Computed values

WC gives the (11-20) surface of α-GaN (11.1 Å film) an electron affinity χ of 3.97 eV. In experiments on GaN (P63mc), the electron affinity is 4.1 eV.

GGA-PBE gives the (010) surface of GeSi5 (space group Imm2, no. 44) (11.6 Å film, hydrogen-capped) an electron affinity χ of 3.65 eV.

SCAN predicts that the (11-20) surface of Al2GaAs3 (space group P3m1) (6.0 Å film) has an electron affinity χ of 5.03 eV.

HSE gives the (10-10) surface of wurtzite BP (space group P6_3mc, no. 186) (11.0 Å film) an electron affinity χ of 4.16 eV.

HSE gives a sheet of SnSSe (remark: doubtful) an electron affinity χ of 4.84 eV.

GGA-PBE predicts that the (11-20) surface of Sn2GeSi (space group R3m) (8.6 Å film, hydrogen-capped) has an electron affinity χ of 3.57 eV.

GGA-PBE gives the (11-20) surface of YLaO3 (space group P3m1, no. 156) (7.6 Å film) an electron affinity χ of 1.33 eV.

HSE predicts that a 2D sheet of BiSbSeTe2 (space group R3m, no. 160) (2 layers) (remark: doubtful) has an electron affinity χ of 4.07 eV.

GGA-PBEsol gives the (010) surface of ordered Sn0.5Ge0.5O2 (space group Cmmm, no. 65) (9.8 Å film) an electron affinity χ of 6.26 eV.

GGA-PBE predicts that the (100) surface of AlSc5N6 (space group C2/m, no. 12) (13.2 Å film) has an electron affinity χ of 3.27 eV.

HSE predicts that a sheet of InBiSb2Te6 (remark: doubtful) has an electron affinity χ of 4.68 eV.

optB86b-vdW predicts that a sheet of InGaSe2 (space group P3m1) (4 layers) (remark: doubtful) has an electron affinity χ of 5.18 eV.

HSE predicts that the (11-20) surface of AlBN2 (space group P3m1, no. 156) (8.6 Å film) has an electron affinity χ of 1.97 eV.

GGA-PBE gives the (010) surface of Si3GeSn2 (space group Cm) (6.2 Å film, hydrogen-capped) an electron affinity χ of 3.48 eV.

r²SCAN+rVV10 gives the (11-20) surface of CaFCl (space group P6_3/mmc, no. 194) (5.9 Å film) an electron affinity χ of 1.23 eV.

HSE predicts that the (100) surface of In3PAsSb (space group Imm2, no. 44) (6.5 Å film) has an electron affinity χ of 4.26 eV.

GGA-PBEsol gives the (110) surface of AlNaK2F6 (space group Fm-3m, no. 225) (8.6 Å film) an electron affinity χ of 2.03 eV.

r²SCAN+D4 gives the (010) surface of In4AlP3Sb2 (space group R3m) (4.3 Å film) an electron affinity χ of 3.56 eV.

r²SCAN gives the (100) surface of BaSrF4 (space group P4/nmm) (8.4 Å film) an electron affinity χ of 0.48 eV.

GGA-PBE gives the (010) surface of NbScY2O7 (space group Cm, no. 8) (4.8 Å film) an electron affinity χ of 1.79 eV.

GGA-PBEsol predicts that the (11-20) surface of AlGa3InP5 (space group R3m, no. 160) (3.9 Å film) has an electron affinity χ of 3.82 eV.

r²SCAN gives the (11-20) surface of α-NaFeO2-type BiKS2 (10.2 Å film) an electron affinity χ of 3.02 eV.

PBE+D3 gives a 2D sheet of ordered In0.375Ga0.625Se (space group Cm, no. 8) (1 layer) an electron affinity χ of 3.93 eV.

rev-vdW-DF2 predicts that a 2D sheet of BN (space group P-6m2, no. 187) (1 layer) has an electron affinity χ of 1.68 eV. In the lab, BN (cubic, F-43m) shows an electron affinity of -0.3 eV.

TPSS gives the (110) surface of RbAu (space group Pm-3m) (11.9 Å film) an electron affinity χ of 2.50 eV.

LDA gives the (010) surface of Ga3PAs2 (space group Imm2, no. 44) (6.0 Å film) an electron affinity χ of 4.86 eV.

LAK predicts that a slab model of the (110) surface of ordered K0.5Na0.5H (about 10 Å thick ({100} on the underlying cubic axes)) has an electron affinity χ of 0.62 eV.

GGA-PBEsol predicts that the (001) surface of ordered Hf0.5Ti0.5O2 (space group P2/c, no. 13) (10.2 Å film) has an electron affinity χ of 4.06 eV.

HSE03 gives a 2D sheet of ZrHf2SeS5 an electron affinity χ of 5.05 eV.

GGA-PBE predicts that the (11-20) surface of CdCaGeP2 (space group P6_3mc, no. 186) (7.9 Å film) has an electron affinity χ of 4.55 eV.

GGA-PBE predicts that a 2D sheet of GeIBr has an electron affinity χ of 3.92 eV.

MS2 predicts that the (100) surface of theta-Al2O3 (space group C2/m) (17.4 Å film) has an electron affinity χ of 2.37 eV. Experimentally, Al2O3 (amorphous) has an electron affinity of 3 eV.